Calculated properties

r2SCAN+U gives orthorhombic VB2O4 (space group Pccn, no. 56) a ΔHf of -2.38 eV atom⁻¹.
r2SCAN+rVV10 gives trigonal InPt4Te7 (space group P-3m1, no. 164) (ISPIN = 1) a ΔHf of -0.45 eV atom⁻¹.
r2SCAN+rVV10 predicts that Bi2GaSnTe6 (space group P-1) has a ΔHf of -0.25 eV atom⁻¹.
r2SCAN+rVV10 predicts that theta-Al2O3 (space group C2/m, no. 12) has a ΔHf of -3.34 eV atom⁻¹. As measured, Al2O3 (phase not stated) has a formation enthalpy of -1676 kJ/mol (298.15 K).
DFT (r2SCAN) predicts that spinel Al2MgSe4 has a ΔHf of -1.12 eV atom⁻¹.
DFT (r2SCAN) gives monoclinic Ni2CoGe2 (space group C2/c, no. 15) a ΔHf of -0.18 eV atom⁻¹.
DFT (r2SCAN) predicts that orthorhombic Zr2HfC (space group C2221, no. 20) has a ΔHf of -0.45 eV atom⁻¹.
r2SCAN+rVV10 predicts that triclinic PbAu2O5 (space group P-1, no. 2) has a ΔHf of -0.42 eV atom⁻¹.